1. hexagonal CaMg<sub>14</sub>Zr intermetallic [P-6m2], neutral Ca<sub>Mg</sub> (next to 2 Ca and 10 Mg), 32-atom cell: GGA-PBEsol N(E) within ~0.4 eV of E<sub>F</sub> 0.579 states/eV per atom
2. tetragonal TaPd intermetallic [P4/nmm], (110) slab, 4.6 Å film: HSE06 N(E) within ~0.2 eV of E<sub>F</sub> 0.714 states/eV per atom